* substitutional Co on Ni sites at the (110) twin boundary of MnP-type NiSi, solute on the roomiest Ni site, 0.68 nm² of boundary per solute atom: DFT (r2SCAN) (remark: not checked against measurements) energy of the segregated solute minus that of the solute on a substitutional site in bulk NiSi 0.10 eV